Calculated properties

According to r²SCAN, a Zn atom (bonded to 4 O at 1.94 to 2.04 Å) (the 2nd highest in coupling of 3 such) in a-InGaZnO4 (low density, 5.53 g/cc) (defect-free, melt-quenched sample 1) (remark: such values missed their lab check; a learned potential made the glass) has a quadrupole coupling C_Q of ⁶⁷Zn of 12.7 MHz and a field-gradient asymmetry η of 0.78.
At the HSE06 on r²SCAN geometries level, a Zn atom (bonded to 4 O at 1.92 to 2.16 Å) in amorphous oxide of In and Zn in the atomic ratio 1:1 (defect-free, melt-quenched sample 4) (remark: such values missed their lab check; a learned potential made the glass) shows a quadrupole coupling C_Q of ⁶⁷Zn of 26.8 MHz.
According to r²SCAN with semicore states, a Zn atom (bonded to 4 O at 1.94 to 2.07 Å) in In-Ga-Zn oxide (amorphous, 2:1:1 metal atomic ratio) (defect-free, melt-quenched sample 5) (remark: such values missed their lab check; a learned potential made the glass) has a quadrupole coupling C_Q of ⁶⁷Zn of 18.9 MHz.
According to HSE06 on r²SCAN geometries, a Zn atom (bonded to 4 O; 2.64 Å from the defect) at interstitial H (charge -1; as a hydroxyl; nearest metals Ga at 2.5 Å, Zn at 2.6 Å, Zn at 2.6 Å, In at 2.6 Å and Zn at 2.7 Å) in In-Ga-Zn oxide (amorphous, 1:1:4 metal atomic ratio) (remark: such values missed their lab check; a learned potential made the glass; it may ionize in a larger cell; metals trap two of the electrons, and in HSE06 such forms are almost never as stable as charge +1; the sign means little, as η is near 1) has a quadrupole coupling C_Q of ⁶⁷Zn of 24.2 MHz.
At the HSE06 on r²SCAN geometries level, a Zn atom (bonded to 4 O; 1.75 Å from the defect) at an O vacancy (charge +2; the missing O was bonded to 1 In, 1 Ga and 2 Zn; nearest metals Zn at 1.7 Å, In at 2.3 Å, Ga at 2.5 Å, Zn at 3.1 Å and Zn at 3.3 Å) in In-Ga-Zn oxide (amorphous, 1:1:2 metal atomic ratio) (remark: such values missed their lab check; a learned potential made the glass; includes a lasting rearrangement of the glass; the sign means little, as η is near 1) shows a quadrupole coupling C_Q of ⁶⁷Zn of -19.5 MHz.
According to r²SCAN, a Zn atom (bonded to 4 O; to 6 O without the defect; 3.15 Å from the defect) at interstitial H (charge -1; as a hydroxyl; nearest metals In at 2.5 Å, Zn at 2.7 Å, In at 2.8 Å, In at 2.8 Å and In at 3.1 Å) in amorphous In-Ga-Zn oxide (In:Ga:Zn = 2:1:3) (remark: such values missed their lab check; a learned potential made the glass; it may ionize in a larger cell; metals trap two of the electrons, and in HSE06 such forms are almost never as stable as charge +1; includes a lasting rearrangement of the glass) has a quadrupole coupling C_Q of ⁶⁷Zn of -17.1 MHz and a field-gradient asymmetry η of 0.52.
At the HSE06 on r²SCAN geometries level, a Zn atom (neighbours O at 1.98, 2.02 and 2.08 Å; H at 1.59 Å; nearest metal Ga at 2.78 Å; 1.59 Å from the defect) at an O vacancy holding two H (charge 0; as two H on metals; the missing O was bonded to 2 In, 1 Ga and 1 Zn; nearest metals Zn at 1.9 Å, In at 2.2 Å, Ga at 2.3 Å, In at 2.6 Å and Zn at 3.1 Å) in In-Ga-Zn oxide (amorphous, 2:1:2 metal atomic ratio) (remark: such values missed their lab check; a learned potential made the glass; includes a lasting rearrangement of the glass) shows a quadrupole coupling C_Q of ⁶⁷Zn of 31.1 MHz and a field-gradient asymmetry η of 0.52.
At the r²SCAN level, a Zn atom (bonded to 4 O; 3.63 Å from the defect) at interstitial H (charge -1; as a hydroxyl; nearest metals Zn at 2.4 Å, Zn at 2.5 Å, In at 2.6 Å, Zn at 2.7 Å and In at 2.9 Å) in amorphous In-Zn oxide (In:Zn = 1:5) (remark: such values missed their lab check; a learned potential made the glass; it may ionize in a larger cell; metals trap two of the electrons, and in HSE06 such forms are almost never as stable as charge +1) shows a quadrupole coupling C_Q of ⁶⁷Zn of -19.3 MHz and a field-gradient asymmetry η of 0.79.